DFT results

formula & system & method & remark & result \\
\hline
H out-diffusion at the Si-terminated tetragonal WSi₂(112) surface & the most weakly bound atom of an adsorbed layer of 9.7 H atoms/nm² (8 per cell), with the others left on the surface, from its most stable site 2.15 to 4.3 Å deep to that up to 2.15 Å deep, no tunneling & RPBE + harmonic transition-state theory on rescaled rev-vdW-DF2 geometries and vibrations & not checked against measurements & log₁₀ rate constant (s⁻¹) at 200 °C 13.0; log₁₀ rate constant (s⁻¹) at 300 °C 13.1; log₁₀ rate constant (s⁻¹) at 400 °C 13.1 \\
Th at the Ir(111)/TaN(0001) coincidence interface with N-terminated WC-type TaN & one solute atom per 1.02 nm², matched at 16:13 surface cells, rotated by 13.9°, TaN strained by 2.7% and 2.7% & RPBE & the same calculation in r2SCAN missed its lab check; an idealized interface, with no sites tried inside the TaN; the fracture surfaces are metastable & ΔW_sep per solute atom (Rice-Wang), solute on the Ir fracture surface, negative for embrittlement -0.19 eV \\
the second transition state in the aqueous cleavage of the Si-H bond of Si(OSiH3)3-H (a cluster model of silicon's native oxide) by HF2⁻ with NH4⁺ & 3 further explicit waters, etchant at 1 mol/L, its parts already together, associative path; at this point: Si-F forms, Si-H breaks and H transfer & B3LYP-D4/C-PCM & - & length of the Si–H bond to the leaving group 1.872 Å; absolute value of the imaginary frequency 375 cm^-1 \\
aqueous cleavage of the Ge-Ge bond of Ge(GeH3)(OH)2-GeH3 (a cluster model of germanium) by water (helped by F⁻) & 3 further explicit waters, etchant at 1 mol/L, direct path with no adduct & ωB97M-V/SMD//B3LYP-D4 & this method missed its lab check; the change with temperature is unreliable; ωB97M-V's barriers for Ge and SiGe are far above those from measured etch rates & overall free-energy barrier ΔG‡ (80 °C, largest climb from the reactants or any earlier minimum) 126.6 kJ/mol; log10(k_Eyring/s⁻¹) per bond at 80 °C with 1 mol/L etchant -5.9 \\
Pb on In's site in free-standing monolayer InSe & - & r²SCAN+rVV10 & not checked against measurements & formation energy when neutral (from fcc Pb and solid In) 1.46 eV \\
amorphous indium gallium zinc oxide with an atomic ratio of In:Ga:Zn = 2:1:1 & O atom (bonded to 3 In; 3.27 Å from the defect) at an O vacancy holding one H (charge +1; as H on metal; the missing O was bonded to 1 In, 1 Ga and 1 Zn; nearest metals Ga at 1.8 Å, In at 2.3 Å, Zn at 2.6 Å, Ga at 3.3 Å and Zn at 3.5 Å) & r2SCAN & such values missed their lab check; a learned potential made the glass & C_Q (e²qQ/h) of ¹⁷O 4.47 MHz; electric field gradient asymmetry parameter 0.64 \\
bare W(110) surface & MoCl5 adsorbed on a full inhibitor layer of N,N-dimethylaniline (bound by PhNMe2 → C8H10N* + ½ H2; 2.0 per nm²), 1.48 nm² cell & transition-state theory on optB88-vdW//r²SCAN+rVV10 & not checked against measurements; the adsorbed precursor is ionized, so this holds only at about one per cell; with estimated vibrations & Arrhenius E_des for intact molecular desorption at 400 °C 2.36 eV; log10 of the molecular desorption rate constant in s⁻¹ at 250 °C -5.9; log10 of the molecular desorption rate constant in s⁻¹ at 400 °C -0.8; log10 of the molecular desorption rate constant in s⁻¹ at 550 °C 2.4 \\
two-atom system of uncharged V and Bi in free space & lowest electronic state found, relative to the separate atoms & scalar-relativistic MP2 & not checked against measurements; lacks spin-orbit coupling, which matters here & pair interaction energy at an interatomic distance of 1.8 Å 6.335 eV; pair interaction energy at an interatomic distance of 2 Å 1.831 eV; pair interaction energy at an interatomic distance of 2.2 Å -0.368 eV \\